DFT results

low quartz (O2Si), defect pair of the K interstitial and O-site C, charge state +1, C1 symmetry by r²SCAN → interatomic distance d_C–Si from the defect C, averaged over 2 adjacent Si atoms 1.823 angstrom, total magnetic moment (spin contribution) 2 Bohr magnetons
c-Si, defect pair of the C interstitial and a substitutional As impurity, charge state +1, C1 symmetry by PBEsol at r²SCAN's lattice → average C–Si bond length (2 bonds of the defect C, 64-site supercell, single k-point) 1.771 angstrom